DFT results

When the loss of one O atom from adsorbed HCOOH to the Mo(321) surface, leaving CHOH* and O*, at a bromine precoverage of 6.3 atoms per nm² (in-plane cell area 1.11 nm²) is calculated with harmonic transition-state theory on r²SCAN+rVV10//rev-vdW-DF2 (remark: the same calculation in rev-vdW-DF2 missed its lab check on clean surfaces' barriers; any barrier to entering the layer is left out), the common logarithm of the reaction probability per surface collision from the gas phase at 300 °C, layer blocking not included is 0.0.
When the reaction HCHO* → HCO* + H* on Ru(0001) precovered with 1.3 dmpd per nm² (1.59 nm² cell, dmpd: 2,4-dimethylpentadienyl) is calculated with harmonic transition-state theory on RPBE//rev-vdW-DF2 (remark: any barrier to entering the layer is left out), the common logarithm of the reaction probability per surface collision from the gas phase at 300 °C, layer blocking not included is -0.5.